Simulation summary

Crystal & Case & Functional & Remark & log10[k(250 °C)/s⁻¹] for the adsorbed precursor state reacting \\
\hline
methylated amorphous SiO2 (a model of SiOCH), with 2.8 Si-CH3 and 1.4 OH per nm² & reaction O-H* + Si(OH)(OtBu)3 → O-Si(OtBu)3* + H2O (Si(OH)(OtBu)3 = tris(tert-butoxy)(hydroxy)silane), 1.45 nm² cell, gas at 10 Pa & transition-state theory on ωB97M-V//r²SCAN+rVV10 & r2SCAN+rVV10 missed its lab check on sticking probabilities; one patch of a glass that a learned potential made; the slab may have a lower form; with estimated vibrations & -3.7 \\